MgAl₂Si₂(10-10) slab (space group #164), terminated by half a layer of Mg over AlSi
functional: r2SCAN
E_surf: 1.0 J/m²

YBi(PO₄)₂ (space group #119), Oᵢ
functional: r2SCAN with HSE06 band edges
no. of unpaired electrons for defect charge +1: 1
no. of unpaired electrons for defect charge 0: 0.00
no. of unpaired electrons for defect charge -2: 0.00

C₂₄H₃₂CuN₄O₆(100) slab (space group #2), terminated by H (out of CH₃) over H (out of CH₂), CH (out of CH₂), H, CO, CH₂ (out of CH₃) and H, from the bulk band edges
functional: HSE06
E_vac − E_VBM: 6.1 eV

CaVBr4 (space group C2/m)
functional: HSE06
calculated E_g (1L): 4.17 eV

NaZnPO₄ (space group #14), Zn_{Na}
functional: r2SCAN with HSE06 band edges
PL FWHM (300 K, hole capture, initial charge 0): 0.75 eV

monoclinic ZrO₂, Si_{Zr}-Ti_{Zr} associate
functional: r2SCAN
transition level ε(+1/0) measured from the VBM: 0.25 eV
transition level ε(0/-1) measured from the VBM: 3.27 eV

Mg₂SnGeN₄ (space group #31), Ni_{Sn}
functional: r2SCAN with HSE06 band edges
no. of unpaired electrons for defect charge 0: 4
no. of unpaired electrons for defect charge -1: 3

monoclinic HfO₂, Ba_{Hf}-Nb_{Hf} associate
functional: HSE06
pairing energy for (Ba_{Hf}-Nb_{Hf})⁻¹ formed from Ba_{Hf}⁻² + Nb_{Hf}⁺¹ (energy released on pairing): 0.75 eV
pairing energy for (Ba_{Hf}-Nb_{Hf})⁻² formed from Ba_{Hf}⁻² + Nb_{Hf}⁰ (energy released on pairing): 0.24 eV
pairing energy for (Ba_{Hf}-Nb_{Hf})⁻³ formed from Ba_{Hf}⁻² + Nb_{Hf}⁻¹ (energy released on pairing): -0.30 eV